DFT results

compound & space group & case & theory & strain-induced change in total energy [meV per atom] & axial stress under uniaxial loading (tensile positive) [GPa] \\
\hline
cristobalite-type NOP & No. 24 & -0.8% uniaxial deformation along [100] & r2SCAN+D4 & 0.247 & -0.822 \\